r2SCAN+U+rVV10 predicts that TlPbCrCl6 (P312) has a valence-band hole effective mass within the ab plane of 2.2 mₑ and a hole mass parallel to the c-axis of 4.6 mₑ.
r2SCAN+U+rVV10 predicts that Cs2VCl4F2 (C2/m) has a hole effective mass along the b axis of 11 mₑ, a hole effective mass mh* at 9° from the (100) normal of 11 mₑ and a m* of holes at 9° from the c-axis of 16 mₑ.
r2SCAN+rVV10 gives rubidium barium zinc sulfide (Rb2BaZn2S4) (C2/m) a hole effective mass along the b axis of 0.49 mₑ, a hole effective mass perpendicular to the ab plane of 7.6 mₑ and a hole effective mass along the a axis of 15 mₑ.
DFT (r2SCAN) predicts that CaAmV2O8 (I-4m2) has a valence-band hole effective mass within the ab plane of 5.3 mₑ and a hole mass parallel to the c-axis of 6.1 mₑ.
DFT (r2SCAN) gives ordered K0.2Na0.8H (C2/m) a m* of holes at 10° from the c-axis of 2.1 mₑ, a hole effective mass along the b axis of 2.6 mₑ and a hole effective mass mh* at 10° from the (100) normal of 4.0 mₑ.
r2SCAN+rVV10 predicts that copper magnesium tin telluride (Cu2MgSnTe4) (I-42m) has a valence-band hole effective mass within the ab plane of 0.54 mₑ and a hole mass parallel to the c-axis of 0.60 mₑ.
DFT (r2SCAN) predicts that Ca4Si2O7F2 (P2_1/c) has an effective hole mass along a direction 7° from the a axis of 2.9 mₑ and an effective hole mass along a direction tilted 7° from the normal to the a–b plane of 19 mₑ.
r2SCAN+rVV10 predicts that holmium iron iodide (Ho7FeI12) (R-3) has a valence-band hole effective mass within the ab plane of 2.0 mₑ and a hole mass parallel to the c-axis of 1.5 mₑ.